r²SCAN+rVV10//rev-vdW-DF2 gives dissociation of adsorbed AlBrI₂ into AlBrI* and I* on Al-terminated Al₃Ta(110) (remark: the same calculation in rev-vdW-DF2 missed its lab check) an activation energy from the adsorbed reactant of 0.39 eV and a transition-state energy relative to the gas-phase reactant of -2.31 eV.

optB88-vdW//rev-vdW-DF2 predicts that HCHO* → HCO* + H* on the Sc/Si-terminated ScSi(010) surface (lattice constants c < a < b) (remark: the same calculation in rev-vdW-DF2 missed its lab check) has an activation energy from the adsorbed reactant of 0.96 eV and a transition-state energy relative to the gas-phase reactant of -1.26 eV.

optB88-vdW//rev-vdW-DF2 predicts that the reaction Ru(CH2CHCHCH2)* → Ru(CH2CHCHCH)* + H* on Ru(10-11) (remark: the same calculation in rev-vdW-DF2 missed its lab check) has an activation energy from the adsorbed reactant of 0.47 eV.

RPBE//rev-vdW-DF2 predicts that the surface reaction SiH₂Cl₂(ad) → SiHCl₂(ad) + H(ad) on the Si termination of C54-TiSi₂(111) in the presence of 8.8 preadsorbed Br atoms per nm² (1.36 nm² cell) (remark: the surface itself rearranges; the layer rearranges into a lower form than its reference; the layer has a lower arrangement that the search missed; counts from the reactant's rearranged layer; the top may be too high, as its layer is in a higher form than the reactant's; the search may have missed a lower arrangement of the layer; may include a further rebuilding of the surface; the layer is metastable; the reactant is unbound in this method, so this means little) has an activation energy from the adsorbed reactant of 2.87 eV.